InGaZnO4 [R3m], neutral O vacancy (next to 1 Ga and 3 Zn), 28-atom cell by r2SCAN → calculated widest gap near the Fermi level 1.066 eV, calculated gap between filled and empty levels 1.066 eV; vs experimental value: undoped InGaZnO4 (phase not stated): band gap = 3.4 eV
orthorhombic SSe3W2 [Pmn2_1] by GFN1-xTB (tight binding) → calculated widest gap near the Fermi level 1.452 eV, calculated gap between filled and empty levels 1.452 eV
trigonal C6Si5Sn [P3m1] by GFN1-xTB (tight binding) → calculated widest gap near the Fermi level 1.835 eV, calculated gap between filled and empty levels 1.835 eV
monoclinic Ge2N4Si [Pm] by PBEsol → calculated widest gap near the Fermi level 2.781 eV, calculated gap between filled and empty levels 2.781 eV
HfSe2, sheet, under -0.8% of biaxial strain in its plane by LDA → calculated widest gap near the Fermi level 0.360 eV, calculated gap between filled and empty levels 0.360 eV
rutile HfO2 [P42/mnm], N substituting for O, 1 in 16 by HSE06@PBE → calculated widest gap near the Fermi level 2.589 eV, calculated gap between filled and empty levels 2.493 eV, net spin moment of the cell 1 μB, largest spin moment on one atom 0.262 μB; vs experimental value: undoped HfO2 (monoclinic, P21/c): band gap = 5.7 eV
B1 GaN, neutral nitrogen self-interstitial, 32-atom supercell by HSE06 → calculated widest gap near the Fermi level 0.764 eV, calculated gap between filled and empty levels 0.000 eV, net spin moment of the cell 1 μB, largest spin moment on one atom 0.216 μB; vs experimental value: undoped GaN (P63mc): band gap = 3.39 eV (bulk)
Ge5SiN8 [I-4], In substituting for Ge (site 2 of 2), 1 in 10 by HSE06 → calculated widest gap near the Fermi level 1.960 eV, calculated gap between filled and empty levels 1.134 eV, net spin moment of the cell 1 μB, largest spin moment on one atom 0.489 μB
MgZnO2 [R3m], neutral O interstitial, 28-atom cell by PBE0@PBE → calculated widest gap near the Fermi level 4.286 eV, calculated gap between filled and empty levels 4.286 eV; vs experimental value: Mg0.5Zn0.5O (alloy): band gap = 4.5 eV (film)
monoclinic S2Se4Sn3 [Cm], sulfur-site iodine (site 1 of 2), on 1 of 6 sublattice sites by PBE+D3(BJ) → calculated widest gap near the Fermi level 0.611 eV, calculated gap between filled and empty levels 0.000 eV
rhombohedral NiO3Sb [R3] by RPBE → calculated widest gap near the Fermi level 0.915 eV, calculated gap between filled and empty levels 0.915 eV
GaS, Pb substituting for Ga in a sheet, 1 in 18 by PBE → calculated widest gap near the Fermi level 1.332 eV, calculated gap between filled and empty levels 0.062 eV